First-principles data

NiPd3In8 [Pm-3m] | PBEsol | ΔHf: -0.35 eV per atom
TaPdS2 [R-3m] | SOGGA | ΔHf: -0.77 eV per atom
LuNbO4 [P4/nbm] | SevenNet-l3i5 (machine-learned potential) | ΔHf: -3.11 eV per atom
ordered In0.625Ga0.375P [R3m] | r2SCAN | ΔHf: -0.39 eV per atom
IrPdGeSi [Pmn21] | HSE06 | ΔHf: -0.67 eV per atom
Sn7Ge6Pb2Si [Pm] | SevenNet-l3i5 (machine-learned potential) | ΔHf: 0.09 eV per atom
Pt3TeO2Se3 [Cm] | rVV10 | ΔHf: -0.35 eV per atom
ordered Sc0.25Ga0.25Al0.5N [P2/m] | PBEsol | ΔHf: -1.21 eV per atom
Zr2AuAg [I4/mmm] | LDA | ΔHf: -0.36 eV per atom
TiRuAl2 [P4/mmm] | MS2 (remark: doubtful: it includes the strain energy of another functional's geometry) | ΔHf: -0.53 eV per atom
Na3SrCa2AsSb2 [Amm2] | HSE06 | ΔHf: -0.92 eV per atom
Sc2InN3 [C2/m] | r2SCAN | ΔHf: -1.41 eV per atom